Simulation summary

With r²SCAN, we obtain for SnMgS2 (space group P3m1) a calculated direct band gap of 1.897 eV. Calculations on WMo2TaN4 (space group Amm2) with r²SCAN yield a crystallographic density Dx of 12.36 g cm⁻³, a ⟨dNN⟩ of 2.174 angstrom, an a-axis length of 2.865 angstrom, a lattice constant b of 5.758 angstrom, a unit cell dimension c of 9.979 angstrom and an average bond length from Mo to its 6 closest atoms of 2.205 angstrom. Calculations on Ca3BaO4 (space group P4/mmm) with SevenNet-l3i5+D3(BJ) (machine-learned potential) yield a formation energy from the elements of -2.84 eV/atom. Calculations on WPbRaO6 (space group P312) with r²SCAN yield a formation energy from the elements of -2.09 eV/atom.